DFT results

We ran rev-vdW-DF2 on a neutral vacancy on the Pd sublattice in Pd$_4$Cu$_5$ in No. 71 (periodic cell with 27 atoms) and found that its electronic density of states near the Fermi level (within about 0.4 eV) is 0.575 states/eV per atom. When Nb$_6$TeS in No. 200 is calculated with r²SCAN, the ρ is 8.619 g/cc, the avg. NN distance r$_{NN}$ is 2.639 Å, the cell length a is 5.170 Å, the mean bond length at the Te site for 12-fold coordination is 2.897 Å and the mean bond length at the S site for 12-fold coordination is 2.883 Å. We ran r²SCAN on the (001) surface of NaReF6 in Fm-3m (4.2 Å film) and found that its net magnetic moment μ is 0.2 μ_B/atom. When CoB$_2$O$_4$ in No. 15 is calculated with TM (remark: not the ground state), the computed widest band gap in the vicinity of the Fermi level is 1.528 eV and the computed energy gap between occupied and unoccupied states is 0.497 eV.